Simulation summary

* KAlSe2 [I4/mcm, no. 140], (001) in-plane biaxial strain of -1.2%: HLE17 CBM effective mass 0.30 mₑ
* hafnium tungstate [P-3m1, no. 164]: rev-vdW-DF2 formation energy per atom -2.6 eV atom⁻¹
* Fe2Sb3 [R-3c, no. 167], (0001) in-plane biaxial strain of -0.75%: rVV10 magnetization M 0.3 μB/atom
* SrO2 [Pnma], +1.6% biaxial strain in the (001) plane: HSE06+BSE exciton binding energy (lowest direct state) 2.560 eV